Simulation summary

1. Ca3CdSe3S (space group Pm-3m): r2SCAN net magnetic moment μ 0.00 μB per atom
2. TaHf5N6 (space group C2/m): r2SCAN net magnetic moment μ 0.00 μB per atom
3. BiSi4N7 (space group F-43m): r2SCAN net magnetic moment μ 0.00 μB per atom
4. Sn10RhGe4SbO32 (space group Fmmm): r2SCAN net magnetic moment μ 0.00 μB per atom
5. CdYCsS3 (space group Cmcm): r²SCAN+rVV10 net magnetic moment μ 0.00 μB per atom
6. PdSrO3 (space group C2/c): r2SCAN net magnetic moment μ 0.00 μB per atom
7. VO4BFH (space group P-1): r²SCAN+U+rVV10 net magnetic moment μ 0.00 μB per atom
8. BiGd15O24 (space group R3): r2SCAN (remark: the magnetic order is undecided) net magnetic moment μ 0.17 μB per atom
9. VSbO5 (space group P212121): r²SCAN+U+rVV10 net magnetic moment μ 0.00 μB per atom
10. V2O5·H2O (space group P1): r²SCAN+D4 net magnetic moment μ 0.00 μB per atom
11. TiAuAl2 (space group P4/mmm): r2SCAN net magnetic moment μ 0.00 μB per atom
12. HfSiTe4 (space group Cmc2_1): vdW-DF-cx net magnetic moment μ 0.00 μB per atom
13. W2La5SrO12Cl5 (space group P-1): r²SCAN+rVV10 net magnetic moment μ 0.00 μB per atom
14. AgSi2P3 (space group Cc): r2SCAN net magnetic moment μ 0.00 μB per atom
15. Rh3Bi4 (space group C2/m): r2SCAN net magnetic moment μ 0.00 μB per atom
16. Ge3As2Te6 (space group R-3m): rev-vdW-DF2 net magnetic moment μ 0.00 μB per atom
17. Be2PN3 (space group Cc): r2SCAN net magnetic moment μ 0.00 μB per atom
18. SnGa4MgTe4I4 (space group P3m1): r2SCAN net magnetic moment μ 0.00 μB per atom
19. AlH3SiCO3 (space group R-3): r²SCAN+D4 net magnetic moment μ 0.00 μB per atom
20. AlZn2AgTeS3 (space group Pmn2_1): r2SCAN net magnetic moment μ 0.00 μB per atom
21. Fe4Ni5Pt3 (space group Pmmm): r2SCAN net magnetic moment μ 1.49 μB per atom
22. ErCu2Al3 (space group P6/mmm): r2SCAN (remark: 4f moments left out) net magnetic moment μ 0.00 μB per atom
23. Nb2CeCaO8 (space group C2): r2SCAN net magnetic moment μ 0.00 μB per atom
24. AuPt5Ni26Ge29Si2B (space group Pm): r2SCAN net magnetic moment μ 0.00 μB per atom